Calculated properties

Within DFT-r2SCAN, InAlP2 (P-4m2) with Mg on 3.12% of the Al sites (3.4×10²⁰ cm⁻³) (ordered alloy, periodic array of neutral dopants, at the undoped r2SCAN lattice) (remark: not checked against measurements) is found to have a SOC correction to E_V − E_F in a rigid-band model of the pristine host at equal hole density of 0.024 eV.
Zn2SnO4 (P4122) with 12.5% of the Zn sites occupied by Ga (3.1×10²¹ cm⁻³) (periodic array of neutral dopants, site beside 6 O, at the undoped r2SCAN lattice, site symmetry 2) was studied in DFT-r2SCAN (remark: not checked against measurements; another form is close in energy, and other methods may prefer it), where its change in the Fermi level's height above the CBM on including SOC (rigid bands of the undoped host filled with as many electrons) equals -0.001 eV.
Within DFT-r2SCAN, Cl-doped CdTe (F-43m, 9.0×10²⁰ cm⁻³, 6.25% of Te sites substituted) (periodic array of neutral dopants, at the undoped r2SCAN+rVV10 lattice) (remark: not checked against measurements) is found to have a change in the Fermi level's height above the CBM on including SOC (rigid bands of the undoped host filled with as many electrons) of -0.003 eV.
Within DFT-r2SCAN, Ca-doped InP (F-43m, 6.1×10²⁰ cm⁻³, 3.12% of In sites substituted) (periodic array of neutral dopants, at the undoped r2SCAN+rVV10 lattice) (remark: not checked against measurements) is found to have a SOC correction to E_V − E_F in a rigid-band model of the pristine host at equal hole density of 0.028 eV.
Within DFT-r2SCAN, Nb-doped β-Ga2O3 (C2/m, 1.67% of Ga sites substituted, 6.3×10²⁰ cm⁻³) (periodic array of neutral dopants, site beside 6 O, at the undoped r2SCAN lattice, site symmetry m) (remark: not checked against measurements; dopant states pin the Fermi level, so the carrier count is an estimate) is found to have a change in the Fermi level's height above the CBM on including SOC (rigid bands of the undoped host filled with as many electrons) of 0.000 eV.
GaAlAs2 (P-4m2) with Cd on 6.25% of the Ga sites (6.8×10²⁰ cm⁻³) (ordered alloy, periodic array of neutral dopants, at the undoped r2SCAN lattice) was studied in DFT-r2SCAN (remark: not checked against measurements), where its SOC correction to E_V − E_F in a rigid-band model of the pristine host at equal hole density equals 0.087 eV.
Zn-doped BAs (F-43m, 5.7×10²⁰ cm⁻³, 1.56% of B sites substituted) (periodic array of neutral dopants, at the undoped r2SCAN lattice) was studied in DFT-r2SCAN (remark: not checked against measurements), where its SOC correction to E_V − E_F in a rigid-band model of the pristine host at equal hole density equals 0.062 eV.
GaAlAs2 (P-4m2) doped with tellurium to 6.8×10²⁰ cm⁻³ (3.12% of the arsenic sites) (ordered alloy, periodic array of neutral dopants, at the undoped r2SCAN lattice) was studied in DFT-r2SCAN (remark: not checked against measurements), where its change in the Fermi level's height above the CBM on including SOC (rigid bands of the undoped host filled with as many electrons) equals -0.001 eV.